Computed values

crystal	symmetry	case	theory	remark	result
rh-In2O3	-	Mg_In center, defect formation energy minimized over growth conditions	r²SCAN with HSE06 band edges	further charges may be stable	formation energy at the VBM for charge state +1 2.33 eV; formation energy at the VBM for charge state 0 1.98 eV; formation energy at the VBM for charge state -1 3.00 eV
AsCdPSi	Cc, no. 9	H_i center, defect formation energy minimized over growth conditions	r²SCAN with HSE06 band edges	-	formation energy at the VBM for charge state +1 0.66 eV; formation energy at the VBM for charge state -1 2.86 eV
GeO3Sr	P-1, no. 2	Ge_i center, defect formation energy minimized over growth conditions	r²SCAN with HSE06 band edges	further charges may be stable	formation energy at the VBM for charge state +4 -6.78 eV; formation energy at the VBM for charge state +3 -5.02 eV; formation energy at the VBM for charge state +2 -3.40 eV; formation energy at the VBM for charge state +1 0.75 eV; formation energy at the VBM for charge state 0 3.60 eV
As4BeSn2Zn	I-4, no. 82	Li_Be center, defect formation energy minimized over growth conditions	r²SCAN with HSE06 band edges	-	formation energy at the VBM for charge state 0 0.88 eV; formation energy at the VBM for charge state -1 0.91 eV
AgAlSSe	Cc, no. 9	Se_S center, defect formation energy minimized over growth conditions	r²SCAN with HSE06 band edges	-	formation energy at the VBM for charge state 0 0.01 eV
Ba4MgN6Si2	Fddd, no. 70	Al_Mg center, defect formation energy minimized over growth conditions	r²SCAN with HSE06 band edges	-	formation energy at the VBM for charge state +1 -0.79 eV
olivine-type Al2MgS4	-	Li_Mg center, defect formation energy minimized over growth conditions	r²SCAN with HSE06 band edges	-	formation energy at the VBM for charge state +1 1.11 eV; formation energy at the VBM for charge state 0 1.32 eV; formation energy at the VBM for charge state -1 2.21 eV
Fe2SiTi	Fm-3m, no. 225	V_Ti center, defect formation energy minimized over growth conditions	r²SCAN with HSE06 band edges	-	formation energy at the VBM for charge state +2 2.01 eV; formation energy at the VBM for charge state +1 2.39 eV; formation energy at the VBM for charge state 0 2.79 eV; formation energy at the VBM for charge state -1 3.58 eV; formation energy at the VBM for charge state -2 4.71 eV; formation energy at the VBM for charge state -3 5.39 eV